DFT results

Q: What does r2SCAN+rVV10 give for Zr substituting for V (15-fold site) in V6Cr7 (space group R-3m) (1 in 24)?
A: The DOS within ~0.4 eV of EF is 0.970 states/eV per atom.

Task: estimate the vdW-DF2 result for YScPd2 (space group Immm).
Answer: DOS within ~0.4 eV of EF 0.823 states/eV per atom

Task: estimate the optB88-vdW result for a neutral missing Ca atom (V_Ca) in Ca3Ir4Ge4 (space group I-43m) (33-atom cell).
Answer: DOS within ~0.4 eV of EF 0.444 states/eV per atom

Task: estimate the r2SCAN+SOC result for CaRuGa2 (space group Pnma).
Answer: DOS within ~0.4 eV of EF 0.472 states/eV per atom

Q: What does rVV10 give for Hf4TaSSe9 (space group P1)?
A: The DOS within ~0.4 eV of EF is 0.279 states/eV per atom.

Task: estimate the GGA-PBEsol result for La2Pd4Ga3Si (space group C222).
Answer: DOS within ~0.4 eV of EF 0.600 states/eV per atom

Task: estimate the GGA-PBEsol result for CrRh2Se4 (space group P-1).
Answer: DOS within ~0.4 eV of EF 0.554 states/eV per atom and maximum local spin moment 2.503 Bohr magnetons

Task: estimate the HSEsol result for Ni substituting for Pt (site 4 of 4) in La7RuPt4 (space group Cm) (1 in 12).
Answer: DOS within ~0.4 eV of EF 0.603 states/eV per atom

Task: estimate the r²SCAN result for Co at the Pt position (Co_Pt) in La2ScPt2 (space group P4/mbm) (1 in 12).
Answer: DOS within ~0.4 eV of EF 0.957 states/eV per atom

Task: estimate the vdW-DF2 result for YAu3 (space group Pmmn).
Answer: DOS within ~0.4 eV of EF 0.346 states/eV per atom

Task: estimate the vdW-DF result for neutral Ga on the Pt site (Ga_Pt) in PtNi2Ga (space group I-4m2) (32-atom cell).
Answer: DOS within ~0.4 eV of EF 0.975 states/eV per atom

Q: What does r²SCAN give for Co substituting for Mn in Mn2Ni5Si (space group Pbam) (1 in 8)?
A: The DOS within ~0.4 eV of EF is 0.500 states/eV per atom, the electron spin polarization in an energy window around EF is -20.77 %, the net spin magnetization integrated over the cell is 38.6 Bohr magnetons and the maximum local spin moment is 3.701 Bohr magnetons.